Within r2SCAN+rVV10, monoclinic BiN2F3 (P21/m, no. 11) is found to have an effective mass of electrons of 1.80 m0.

Within r2SCAN, cubic CsVN2 (Fd-3m, no. 227) is found to have an effective mass of electrons of 0.38 m0.

alluaudite-type NaMn3(HPO4)2(PO4) was studied in r2SCAN+U, where its effective mass of electrons equals 0.50 m0.

triclinic C8H8Br2N2OSTe (P-1, no. 2) was studied in r2SCAN+rVV10, where its effective mass of electrons equals 3.00 m0.

rhombohedral CoSc7I12 (R-3, no. 148) was studied in r2SCAN+rVV10, where its effective mass of electrons equals 5.70 m0.

Within r2SCAN+U, huntite-type CeFe3(BO3)4 is found to have an effective mass of electrons of 40.00 m0.

monoclinic LaBiO2S (P21/m, no. 11) was studied in r2SCAN, where its effective mass of electrons equals 0.94 m0.

Ra3HgGe2O8 (P-3m1) was studied in r2SCAN, where its effective mass of electrons equals 0.37 m0.

orthorhombic MnGa2Cl4 (Pbam, no. 55) was studied in r2SCAN+U+rVV10, where its effective mass of electrons equals 0.68 m0.

Within r2SCAN+rVV10, monoclinic C11H13BrO (P21, no. 4) is found to have an effective mass of electrons of 4.00 m0.

Ba2YNbO6 (I4/m) was studied in r2SCAN, where its effective mass of electrons equals 0.81 m0.

triclinic C22H36N2O8S2 (P-1, no. 2) was studied in r2SCAN+rVV10, where its effective mass of electrons equals 5.10 m0.